Q: What does LDA give for Pb substituting for Cu in CaCuP (P63/mmc) (1 in 8) (remark: doubtful)?
A: The density of states within about 0.4 eV of the Fermi level is 0.200 states/eV per atom.

Task: estimate the GGA-PBEsol result for In on the Ge site in monoclinic WGeSi (C2/m) (1-in-12 replacement).
Answer: density of states within about 0.4 eV of the Fermi level 0.223 states/eV per atom

Q: What does PET-OMAD-S (machine-learned potential) give for a (11-20)-oriented α-GeTe surface (R3m) (thickness t = 12.5 Å)?
A: The surface energy is 0.34 J/m².

Q: What does HSE give for a (1 0 0)-oriented tetragonal Cd3SeTe2 surface (I-4m2) (thickness t = 4.5 Å)?
A: The calculated smallest direct gap is 2.617 eV.